r²SCAN predicts that O vacancy in the vicinity of the a-InGa3Zn2O8/a-Al2O3 interface (0.8 Å into the amorphous InGa3Zn2O8 from interface 2, total charge 0, reaction: the O vacancy + H2 → 2 H on its cations) (remark: one path at one site in one model; not checked against measurements) has a TS energy referenced to the separated reactants, neutral site and gas-phase H2 of 0.85 eV and an energy of the final state with respect to the neutral site plus free H2 of -0.53 eV.

r2SCAN+rVV10 predicts that V_O near the SiO2/Si(001) interface, model 2 (1.4 Å into the Si from interface 1, total charge 0, reaction: Si-Si + H2 → Si-H + H-Si) (remark: one path at one site in one model; may include a change elsewhere in the stack; not checked against measurements) has a TS energy referenced to the separated reactants, neutral site and gas-phase H2 of 2.09 eV and an energy of the final state with respect to the neutral site plus free H2 of 0.31 eV.

HSE predicts that host Zn-O bond close to the interface of an amorphous HfO2 film on amorphous InGaZn4O7 (0.2 Å into the amorphous HfO2 from interface 1, total charge 0, reaction: Zn-O + H2 → Zn-H + H-O) (remark: one path at one site in one model; an end point may not be fully relaxed; not checked against measurements) has a TS energy referenced to the separated reactants, neutral site and gas-phase H2 of 2.23 eV and an energy of the final state with respect to the neutral site plus free H2 of 1.18 eV.

r²SCAN gives O vacancy in the vicinity of the a-InGaZnO4/a-HfO2 interface (0.1 Å into the amorphous InGaZnO4 from interface 2, total charge 0, reaction: the O vacancy + H2 → 2 H on its cations) (remark: one path at one site in one model; not checked against measurements) a TS energy referenced to the separated reactants, neutral site and gas-phase H2 of 0.80 eV and an energy of the final state with respect to the neutral site plus free H2 of 0.39 eV.